crystal & space group & method & lowest optical phonon at the zone centre (negative if imaginary) [cm⁻¹] \\
\hline
K2NaZnF6 & I4/m & HSE06 & -428.6 \\